First-principles data

1. tetragonal LiBaSH (#129): HSE06 calculated direct band gap 3.058 eV, harmonic mean of the directional hole effective masses 7.769 m0
2. 2H-stannic sulfide, +1.5% shear strain between [0001] and [11-20]: LDA calculated direct band gap 1.762 eV; vs experimental value: unstrained SnS2 (CdI2 type (C6), P-3m1): smallest direct gap 2.88 eV (direct transition, optical absorption)
3. orthorhombic Y2SSe2 (#71): HSE12 calculated direct band gap 2.686 eV
4. monoclinic CaSe2 (#12): PBEsol (remark: doubtful: the gap is so narrow that the bands may be crossed or inverted) calculated direct band gap 0.047 eV